Crystal & Symmetry & System & Method & Result \\
\hline
Co$_3$Fe$_4$Pd & No. 139 & (100) slab, 3.8 Å slab & PBEsol & DOS near E$_F$ (about ±0.2 eV) 1.006 states/eV per atom; degree of spin polarisation around E$_F$ -60.84 %; maximum local spin moment 2.945 Bohr magnetons \\
Ag$_4$CdCu$_6$Zn & No. 38 & - & r2SCAN & calculated band gap E$_g$ 0.00 eV \\
Ca$_2$LaMg$_3$ & No. 123 & - & r2SCAN & DOS near E$_F$ (about ±0.2 eV) 0.941 states/eV per atom \\
La5AgPb3 & P63/mcm & Ca substituting for La (14-fold site), 1 in 20 & HSE06 & substitution energy E$_{sub}$ 0.07 eV \\